Computed values

Compound; Symmetry; Theory; Remark; Alloy formation enthalpy from the P4/nmm parent compounds SrAu3Ga and SrPd3Ga [meV atom⁻¹]
Sr2Pd3Au3Ga2; C2/m, #12; DFT (LDA); doubtful: it includes the strain energy of another functional's geometry; -28.20
Sr2PdAu5Ga2; P4mm, #99; DFT-PBEsol; doubtful: the cell and its end members may not have kept one structure; 2.102